Calculated properties

transition-state theory on r2SCAN+rVV10 predicts that tetrakis(dimethylamido)molybdenum adsorbed on clean (111) surface of copper (in-plane cell area 0.88 nm², pressure of the gas 10 Pa) (remark: crowded by its periodic images) has a log10 of the equilibrium fractional coverage by the intact molecule, ignoring reactions (250 °C) of -0.6. transition-state theory on r2SCAN+rVV10 gives MoOCl4 adsorbed on a full inhibitor layer of 3-hexyne (bound by hexyne → C6H9* + ½ H2; 3.4 per nm²) on bare W(110) (1.48 nm² cell, gas at 10 Pa) (remark: not checked against measurements; each molecule is taken to wait as the bound ion; the adsorbed precursor is ionized, so this holds only at about one per cell; with estimated vibrations) a log10 of the equilibrium fractional coverage by the intact molecule, ignoring reactions (400 °C) of -0.6. transition-state theory on r2SCAN+rVV10 predicts that tris(acetylacetonato)ruthenium adsorbed on a full inhibitor layer of bis(dimethylamino)dimethylsilane (bound by SiMe2(NMe2)2 + H* → SiC4H12N* + C2H7N; 2.1 per nm²) on a-SiO2 slab with 4.1 surface OH per nm² (in-plane cell area 1.45 nm², pressure of the gas 10 Pa) (remark: not checked against measurements; crowded by its periodic images; one patch of a glass that a learned potential made; the slab has a lower form; with estimated vibrations) has a log10 of the equilibrium fractional coverage by the intact molecule, ignoring reactions (250 °C) of -7.6. transition-state theory on r2SCAN+rVV10 gives tetrakis(dimethylamido)hafnium adsorbed on a full inhibitor layer of acetic acid (bound by AcOH + OH* → C2H3O2* + H2O; 5.4 per nm²), less one molecule per cell, on a-Al2O3 slab with 7.2 surface OH per nm² (in-plane cell area 1.11 nm², pressure of the gas 10 Pa) (remark: not checked against measurements; one patch of a glass that a learned potential made; the reference layer relaxed to a lower form; the slab has a lower form; with estimated vibrations) a log10 of the equilibrium fractional coverage by the intact molecule, ignoring reactions (250 °C) of -9.4. transition-state theory on HSE06-D3(BJ)//r2SCAN+rVV10 gives bis(ethylcyclopentadienyl)ruthenium adsorbed on a-InGaZnO4 slab with 6.9 surface OH per nm² (in-plane cell area 1.16 nm², pressure of the gas 10 Pa) (remark: not checked against measurements; crowded by its periodic images; one patch of a glass that a learned potential made; the slab has a lower form) a log10 of the equilibrium fractional coverage by the intact molecule, ignoring reactions (250 °C) of -1.6. transition-state theory on rev-vdW-DF2//r2SCAN+rVV10 gives tetrakis(dimethylamido)hafnium adsorbed on a full inhibitor layer of CF3COOH (bound by CF3COOH + NH2* → C2O2F3* + NH3; 3.4 per nm²), less one molecule per cell, on amorphous Si3N4 with 4.3 NH2 and 4.3 NH per nm² (1.16 nm² cell, gas at 10 Pa) (remark: not checked against measurements; one patch of a glass that a learned potential made; the slab has a lower form; with estimated vibrations) a log10 of the equilibrium fractional coverage by the intact molecule, ignoring reactions (250 °C) of -9.7. transition-state theory on optB88-vdW//r2SCAN+rVV10 gives tricarbonyl(trimethylenemethane)ruthenium adsorbed on a full inhibitor layer of isopropanol (bound by iPrOH → C3H7O* + ½ H2; 3.8 per nm²), less one molecule per cell, on clean (0001) surface of ruthenium (in-plane cell area 1.57 nm², pressure of the gas 10 Pa) (remark: not checked against measurements; the inhibitors move aside, over an unknown barrier; with estimated vibrations) a log10 of the equilibrium fractional coverage by the intact molecule, ignoring reactions (250 °C) of 0.0. transition-state theory on r2SCAN+rVV10 gives HfCl4 adsorbed on a full inhibitor layer of 3-hexyne (bound by hexyne → C6H9* + ½ H2; 3.0 per nm²), less one molecule per cell, on clean (111) surface of platinum (in-plane cell area 1.67 nm², pressure of the gas 10 Pa) (remark: not checked against measurements; with estimated vibrations) a log10 of the equilibrium fractional coverage by the intact molecule, ignoring reactions (250 °C) of 0.0.